Simulation summary

Within r²SCAN+rVV10 with HSE06 band edges, cubic ZnS(100) on top of ZnO(11$\bar{2}$0) is found to have a barrier height for holes going from ZnS to ZnO of 0.396 eV and a barrier height for electrons going from ZnO to ZnS of 1.28 eV. Measurements on the interface of ZnS with ZnO find a valence band offset of 1.7 eV (ZnS's edge is the higher, film, 298 K, UPS) and a conduction band offset of 2.15 eV (ZnS's edge is the higher, film, 298 K, derived from measured valence offset and band gaps, UPS plus band gaps). Within r²SCAN+rVV10, AlAs(111)B/GaGeTe(0001), coincidence cell 2 is found to have a W$_{sep}$ of 0.435 J m⁻², a shortest distance across the interface of 2.72 Å and an interface dipole potential of 0.800 eV. In0.125Ga0.875N/Al0.25Ga0.75N on GaN(0001) was studied in HSE06 + spin-orbit coupling, where its barrier height for electrons going from In$_{0.125}$Ga$_{0.875}$N to Al$_{0.25}$Ga$_{0.75}$N equals 0.628 eV, its calculated E$_g$(In$_{0.125}$Ga$_{0.875}$N) equals 2.75 eV and its calculated E$_g$(Al$_{0.25}$Ga$_{0.75}$N) equals 3.68 eV. the monolayer PtTe$_2$/Ti$_2$CCl$_2$ interface was studied in r²SCAN+rVV10, where its rigid work of separation equals 0.228 J m⁻², its interfacial spacing equals 3.59 Å, its contact work function equals 4.79 eV and its ΔE$_{vac}$ on adding the sheet equals 0.0343 eV. a film of HgIn(01$\bar{1}$2) on AlN(11$\bar{2}$0) was studied in r²SCAN+rVV10 with HSE06 band edges (remark: this method failed a lab check: a barrier's change between two metals on one substrate), where its n-SBH equals 2.74 eV and its p-SBH equals 2.90 eV. Os(10$\bar{1}$0)/HfN(100), coincidence cell 2 was studied in r²SCAN+rVV10, where its W$_{sep}$ equals 3.95 J m⁻², its shortest distance across the interface equals 2.29 Å and its V$_{CPD}$ equals 2.95 eV. Er$_2$Ta$_3$Ir$_{15}$ (P4/mmm, tetragonal) was studied in r2SCAN meta-GGA, where its V/N equals 15 Å³/atom. Within r2SCAN meta-GGA, Zn2GaTaN4 (I-42m) is found to have a K$_0$ of 175 GPa. Within r²SCAN+rVV10, YCu$_5$(10$\bar{1}$0)/Ge(111), coincidence cell 2 is found to have a shortest distance across the interface of 2.36 Å and an interface dipole potential of -1.17 eV. Within r²SCAN+rVV10, V$_8$N(100)/IrAs$_3$(100) (remark: this method failed a lab check: work of separation) is found to have a W$_{sep}$ of 4.45 J m⁻². a film of Ag(111) on AlSb(111)B, coincidence cell 2 was studied in r²SCAN+rVV10 with HSE06 band edges (remark: this method failed a lab check: a barrier's change between two metals on one substrate), where its n-SBH equals 1.17 eV and its p-SBH equals 0.384 eV. a film of Zr$_2$Si(101) on SrAl$_4$O$_7$(110) was studied in r²SCAN+rVV10 with HSE06 band edges (remark: this method failed a lab check: a barrier's change between two metals on one substrate), where its n-SBH equals 1.19 eV and its p-SBH equals 4.40 eV. BeO(0001)A on top of Ba$_3$P$_2$O$_8$(0001) was studied in r²SCAN+rVV10 with HSE06 band edges, where its barrier height for holes going from BeO to Ba$_3$P$_2$O$_8$ equals 0.989 eV and its barrier height for electrons going from Ba$_3$P$_2$O$_8$ to BeO equals 3.53 eV. the monolayer MoTe$_2$/In(001) interface was studied in r²SCAN+rVV10 with HSE06 band edges (remark: this method failed a lab check: a barrier's change between two contacts, against spectra), where its n-SBH equals 0.468 eV and its p-SBH equals 0.908 eV. ZrSe$_3$(001)/SrN$_2$O$_6$(100), coincidence cell 2 was studied in r²SCAN+rVV10, where its W$_{sep}$ equals 0.166 J m⁻², its shortest distance across the interface equals 3.17 Å and its interface dipole potential equals -0.0481 eV. RbF(100)/Rb$_2$HgO$_2$(001), coincidence cell 2 was studied in r²SCAN+rVV10, where its W$_{sep}$ equals 0.211 J m⁻², its shortest distance across the interface equals 3.04 Å and its interface dipole potential equals 0.378 eV. TlBr(100) on top of CaCd$_2$Sb$_2$(0001) was studied in r²SCAN+rVV10 with HSE06 band edges, where its barrier height for holes going from TlBr to CaCd$_2$Sb$_2$ equals -1.64 eV and its barrier height for electrons going from CaCd$_2$Sb$_2$ to TlBr equals -0.368 eV. Within r²SCAN+rVV10, ZnIn$_2$Se$_4$(100)/ZnSe(100), coincidence cell 2 is found to have a W$_{sep}$ of 1.59 J m⁻², a shortest distance across the interface of 2.38 Å and an interface dipole potential of -0.598 eV. HfSiO$_4$(110) on top of TeO$_2$(101) was studied in r²SCAN+rVV10 with HSE06 band edges, where its barrier height for holes going from HfSiO$_4$ to TeO$_2$ equals -1.66 eV and its barrier height for electrons going from TeO$_2$ to HfSiO$_4$ equals 1.50 eV. SnSe(100) (Pnma)/rhombohedral Al$_2$O$_3$(0001) was studied in r²SCAN+rVV10, where its W$_{sep}$ equals 0.745 J m⁻², its shortest distance across the interface equals 2.44 Å and its interface dipole potential equals 0.727 eV. LiF(100) on top of AlInAs$_2$(112) [zincblende (110)] was studied in r²SCAN+rVV10 with HSE06 band edges, where its barrier height for holes going from LiF to AlInAs$_2$ equals -5.94 eV and its barrier height for electrons going from AlInAs$_2$ to LiF equals 4.51 eV. Within r²SCAN+rVV10, MgI$_2$(0001)/Zn$_2$SnO$_4$(101) [spinel (111)] is found to have a W$_{sep}$ of 0.472 J m⁻², a shortest distance across the interface of 2.57 Å and an interface dipole potential of -0.602 eV. Within r²SCAN+rVV10, I4/mmm MoSi2(001) on Fm-3m K2Te(110) (remark: this method failed a lab check: work of separation) is found to have a W$_{sep}$ of 0.590 J m⁻². Within r²SCAN+rVV10 with HSE06 band edges, orthorhombic SrZrO$_3$(010) on top of SrTiO$_3$(110) is found to have a barrier height for holes going from SrZrO$_3$ to SrTiO$_3$ of -0.0209 eV and a barrier height for electrons going from SrTiO$_3$ to SrZrO$_3$ of 1.95 eV. As measured, the interface of SrZrO3 with SrTiO3 has a valence band offset of 0.5 eV (SrTiO3's edge is the higher).